hexagonal InGaO3 (space group P63/mmc), -1.5% uniaxial strain along [11-20] by GGA-PBEsol => static dielectric constant 13
BeMg<sub>2</sub>S<sub>3</sub> (space group Cc, monoclinic), +1.5% shear strain between [010] and [001] by GGA-PBEsol => static dielectric constant 7
TaAsO5 (space group P4/nmm), -2.4% uniaxial strain along [110] by GGA-PBEsol => static dielectric constant 17
tetragonal KN<sub>3</sub> by r²SCAN => static dielectric constant 5; vs observed: static permittivity 6.9
O<sub>8</sub>PbZr<sub>3</sub> (space group I-42m, tetragonal) by r²SCAN => static dielectric constant 75
Ba3MoO6 (space group C2/m), +2% biaxial strain in the (010) plane, other dimensions held by GGA-PBEsol => static dielectric constant 50
C<sub>3</sub>Ca<sub>2</sub> (space group Pnnm, orthorhombic) by GGA-PBEsol => static dielectric constant 12
R-Nb2O5 (space group C2/m), +5.4% shear strain between [010] and [001] by r²SCAN => static dielectric constant 22; vs observed: unstrained Nb2O5 (amorphous): static permittivity 40
C<sub>2</sub>MgNa<sub>2</sub>O<sub>6</sub> (space group R-3m, rhombohedral) by GGA-PBEsol => static dielectric constant 9
SiO2 (space group C2), -1.5% uniaxial strain along [100] by r²SCAN => static dielectric constant 3; vs observed: unstrained SiO2 (amorphous, silica glass): static permittivity 3.8 (298 K)
Cs2Ga2BrCl5 (space group P1) by GGA-PBEsol => static dielectric constant 6
Mg2In3GaO8 (space group R-3m), -1.2% biaxial strain in the (11-20) plane by r²SCAN => static dielectric constant 9